Calculations on Re<sub>Cu</sub> in copper dialuminide in I4/mcm with RPBE on r2SCAN geometries (remark: not checked against measurements) yield a solution energy (against bulk Re and bulk Cu) of 0.49 eV. With PBEsol on r2SCAN geometries, we obtain for interstitial Nb in Ti2AlC in P63/mmc (remark: not checked against measurements; it pushes an atom of Ti off its site) a solution energy (against bulk Nb) of 2.13 eV. Calculations on one He atom in vitreous La<sub>2</sub>Si<sub>2</sub>O<sub>7</sub> (at the minimum-energy site of one simulation cell, centre 2.55 Å from the closest atom of the guest-free glass, closest contact He···O = 2.59 Å) with PBE0-D3(BJ) on r2SCAN+rVV10 geometries (remark: not checked against measurements; a learned potential made the glass) yield a solution energy (from the free gas, negative if bound) of 0.05 eV. With PBEsol on r2SCAN geometries, we obtain for Os on Pt's site in PtAl2 in Fm-3m (rich limits set by the pure elements or spontaneous vacancies, ignoring other compounds) (remark: not checked against measurements) a solution energy (Pt-rich, Os from bulk Os) of 2.25 eV and a solution energy (Al-rich, Os from bulk Os) of -0.35 eV. Calculations on an extra Ni atom in amorphous Y2O3 (charge +2, Fermi level at mid-gap, mean over cells' lowest sites) with HSE06 on r2SCAN geometries (remark: not checked against measurements; a learned potential made the glass; the glass settled further in some cells) yield a solution energy (against a free Ni atom) of -3.14 eV. With DFT-r2SCAN, we obtain for B at a vacancy trap on the Mo sublattice of molybdenum disilicide in I4/mmm (B coordination: 4 Si + 3 Mo, vacancy E<sub>f</sub> included, reference states: α-B (rhombohedral) and pure Mo) (remark: not checked against measurements; vacancy energies converge slowly with the cell's size in this crystal) a solution energy (without zero-point energy) of 5.42 eV. Calculations on Ca<sub>Si</sub> in titanium disilicide in Fddd (chemical-potential range limited by precipitation of the pure elements or by vacancies forming spontaneously, without other compounds as competing phases) with RPBE on r2SCAN geometries (remark: not checked against measurements) yield a solution energy (Ti-rich, Ca from bulk Ca) of 2.28 eV and a solution energy (Si-rich, Ca from bulk Ca) of 3.05 eV. Calculations on Os<sub>Si</sub> in trinickel silicide in Pm-3m (chemical-potential range limited by precipitation of the pure elements or by vacancies forming spontaneously, without other compounds as competing phases) with PBEsol on r2SCAN geometries (remark: not checked against measurements) yield a solution energy (Ni-rich, Os from bulk Os) of 1.27 eV and a solution energy (Si-rich, Os from bulk Os) of 3.38 eV. With RPBE on r2SCAN geometries, we obtain for Mg<sub>Sc</sub> in AlSc in Pm-3m (remark: not checked against measurements) a solution energy (against bulk Mg and bulk Sc) of 0.81 eV. With RPBE on rescaled r2SCAN geometries, we obtain for F at a vacancy trap on the Si sublattice of cobalt disilicide in Fm-3m (F with 1 Si and 2 Co neighbors, incl. Si vacancy formation, μ_F from HF with H<sub>2</sub> as product, μ_Si from pure Si) (remark: not checked against measurements) a solution energy (without zero-point energy) of 3.32 eV and a solution energy (with zero-point energy from r2SCAN) of 3.27 eV. With PBEsol on r2SCAN geometries, we obtain for Hf<sub>Ti</sub> in pentatitanium trisilicide in P6<sub>3</sub>/mcm (most favorable crystallographically distinct site) (remark: not checked against measurements) a solution energy (against bulk Hf and bulk Ti) of -0.07 eV. Calculations on Nb on Ti's site in TiSi in Pnma (rich limits set by the pure elements or spontaneous vacancies, ignoring other compounds) with RPBE on r2SCAN geometries (remark: not checked against measurements) yield a solution energy (Ti-rich, Nb from bulk Nb) of 0.25 eV and a solution energy (Si-rich, Nb from bulk Nb) of -1.23 eV. Calculations on Au<sub>Al</sub> in rhodium aluminide in Pm-3m with PBEsol on r2SCAN geometries (remark: not checked against measurements) yield a solution energy (against bulk Au and bulk Al) of 2.35 eV. Calculations on one triplet O2 molecule in vitreous Ta<sub>2</sub>O<sub>5</sub> (lowest-energy site in one cell, centered 2.45 Å from the nearest atom of the pristine glass, shortest O–O contact 2.60 Å) with r2SCAN on r2SCAN+rVV10 geometries (remark: not checked against measurements; a learned potential made the glass; the search can miss sites where the gas takes an electron or reacts) yield a solution energy (from the free gas, negative if bound) of 0.32 eV. Calculations on Ga<sub>Al</sub> in vanadium aluminum carbide in P6<sub>3</sub>/mmc with optB86b-vdW on r2SCAN geometries (remark: not checked against measurements) yield a solution energy (against bulk Ga and bulk Al) of 0.00 eV. With r2SCAN+rVV10 on r2SCAN geometries, we obtain for an extra Mg atom in hydrogenated amorphous carbon (a-C:H) with 36% H (charge +2, Fermi level at mid-gap, mean over cells' lowest sites) (remark: not checked against measurements; the glass is a bond-switching model; charge or spin leaves the guest in some cells) a solution energy (against bulk Mg) of 3.12 eV and a solution energy (against a free Mg atom) of 1.31 eV.